Simulation summary

Ga4Br3Cl in #8
functional: HSE06+D3(BJ)
computed band gap Eg: 1.3 eV

ZrTiSe4 in P2/m, -2% uniaxial strain along [010]
functional: DFT-LDA
computed band gap Eg: 0.0 eV

Mg2CdZn2Se5 in #119
functional: PBE0-1/3+SOC
computed band gap Eg: 3.5 eV

LaPt3B in #221
functional: r²SCAN
computed band gap Eg: 0.0 eV

Al4AsSb3 in #156, +1.5% axial strain in the [0001] direction
functional: HSE
computed band gap Eg: 0.9 eV

CaZn2Al2 in #129
functional: GGA-PBEsol
computed band gap Eg: 0.0 eV

Ta7NbMo4 in #139
functional: GGA-PBEsol
computed band gap Eg: 0.0 eV

Mg2EuAs2 in #164
functional: PBEsol+D3(BJ)+U
computed band gap Eg: 0.4 eV

Cd2Si2PSbAs2 in #5
functional: r2SCAN0
computed band gap Eg: 2.1 eV

CaGa2O4 in #227
functional: HSE03
computed band gap Eg: 4.3 eV

Rb2I2BrCl in P-1, 2 + 2 superlattice
functional: r2SCAN+D3(BJ)
computed band gap Eg: 2.2 eV

InPO4 in #216
functional: HSE
computed band gap Eg: 5.2 eV
measured: InPO4 (orthorhombic, Cmcm): band gap = 4.5 eV

ZrPtS3Te in #156
functional: LDA (VWN)
remark: doubtful: the gap is so narrow that the bands may be crossed or inverted
computed band gap Eg: 0.1 eV

cubic SrF2 in #225
functional: LDA (VWN)
computed band gap Eg: 6.6 eV

TiBiTe2 in #187
functional: rSCAN
computed band gap Eg: 0.0 eV

BaZnAsF in P4/nmm, on the lattice of SrZnAsF
functional: HLE17
computed band gap Eg: 0.9 eV